formula & space group & case & functional & computed VBM–CBM gap [eV] \\
\hline
FeIr6Al & P4/mmm & spins parallel & SOGGA & 0.00 \\